DFT results

| Compound | Case | Theory | Remark | Energy of molecular adsorption, with negative values meaning bound [eV] |
|---|---|---|---|---|
| HfO2(-111) (monoclinic, hydroxylated, terminal OH 2.3/nm², bridging OH 2.3/nm²) | MoOCl4 adsorbed, cell footprint 1.31 nm² | HSE06-D3(BJ)//r2SCAN+rVV10 | not checked against measurements; includes a surface proton's move; the adsorbed molecule has a nearly broken bond | -2.85 |
| bare TiN(100) | MoCl5 adsorbed on a full inhibitor layer of pentanenitrile (bound by BuCN → C5H8N* + ½ H2; 2.8 per nm²), 1.78 nm² cell | r2SCAN+rVV10 | not checked against measurements | -3.78 |
| clean W(110) | pentakis(dimethylamido)tantalum adsorbed on a full inhibitor layer of butanethiol (bound by BuSH → C4H9S* + ½ H2; 6.1 per nm²), cell footprint 1.48 nm² | r2SCAN+rVV10 | not checked against measurements | -0.54 |